DFT results

Task: estimate the r2SCAN result for a random alloy of Fe1.5Rh0.5MnAl in I4mm.
Answer: mean nearest neighbour distances (Rh–Al) 2.56 Å

Q: What does r2SCAN give for a random alloy of Ca0.35Sr0.65MoO4 in I41/a?
A: The mean nearest neighbour distances (Ca–O) is 2.50 Å and the mean nearest neighbour distances (Sr–O) is 2.58 Å.

Task: estimate the r2SCAN+rVV10 result for a random solid solution of In0.5Y0.5Te in Fm-3m.
Answer: mean nearest neighbour distances (In–Te) 3.29 Å and mean nearest neighbour distances (Y–Te) 3.12 Å

Q: What does r2SCAN+U give for a random solid solution of LaV0.125Y0.875O3 in Pnma?
A: The mean nearest neighbour distances (V–O) is 2.09 Å and the mean nearest neighbour distances (Y–O) is 2.26 Å.

Task: estimate the r2SCAN result for a random solid solution of TiCrGeC in P63/mmc.
Answer: mean nearest neighbour distances (Ti–C) 2.11 Å and mean nearest neighbour distances (Cr–C) 2.04 Å

Q: What does r2SCAN+U give for a random solid solution of VAlO3 in C2/c?
A: The mean nearest neighbour distances (V–O) is 2.02 Å and the mean nearest neighbour distances (Al–O) is 1.93 Å.

Q: What does r2SCAN+U give for a random solid solution of GdV0.75Fe0.25O3 in Pnma?
A: The mean nearest neighbour distances (V–O) is 2.02 Å and the mean nearest neighbour distances (Fe–O) is 2.03 Å.

Q: What does r2SCAN give for a random solid solution of Ba3Ta3.75Nb1.25O15 in P4/mbm?
A: The mean nearest neighbour distances (Ta–O) is 1.99 Å and the mean nearest neighbour distances (Nb–O) is 2.00 Å.

Task: estimate the r2SCAN result for a random solid solution of GdGa0.625Sc0.375O3 in Pnma.
Answer: mean nearest neighbour distances (Ga–O) 2.00 Å and mean nearest neighbour distances (Sc–O) 2.08 Å

Task: estimate the r2SCAN+U result for a random alloy of CaFe0.25Mg0.75Si2O6 in C2/c.
Answer: mean nearest neighbour distances (Fe–O) 2.13 Å and mean nearest neighbour distances (Mg–O) 2.08 Å

Task: estimate the r2SCAN+U result for a random solid solution of LaV0.5Rh0.5O3 in P21/c.
Answer: mean nearest neighbour distances (V–O) 2.01 Å and mean nearest neighbour distances (Rh–O) 2.06 Å

Task: estimate the r2SCAN result for a random solid solution of Cu2Zn0.75Fe0.25GeSe4 in I-42m.
Answer: mean nearest neighbour distances (Zn–Se) 2.47 Å and mean nearest neighbour distances (Fe–Se) 2.44 Å

Task: estimate the r2SCAN result for a random solid solution of Hf2Ge0.5Ni0.5 in I4/mcm.
Answer: mean nearest neighbour distances (Hf–Ge) 2.80 Å, mean nearest neighbour distances (Hf–Ni) 2.76 Å, mean nearest neighbour distances (Ge–Ge) 2.75 Å, mean nearest neighbour distances (Ge–Ni) 2.62 Å and mean nearest neighbour distances (Ni–Ni) 2.54 Å

Task: estimate the r2SCAN result for a random alloy of Cu2Hg0.75Fe0.25SiS4 in Pmn21.
Answer: mean nearest neighbour distances (Hg–S) 2.57 Å and mean nearest neighbour distances (Fe–S) 2.36 Å

Q: What does r2SCAN give for a random solid solution of Sn0.881Zr0.119O2 in P42/mnm?
A: The mean nearest neighbour distances (Sn–O) is 2.07 Å and the mean nearest neighbour distances (Zr–O) is 2.10 Å.

Task: estimate the r2SCAN result for a random solid solution of CuB0.5Fe0.5S2 in I-42d.
Answer: mean nearest neighbour distances (B–S) 1.97 Å and mean nearest neighbour distances (Fe–S) 2.24 Å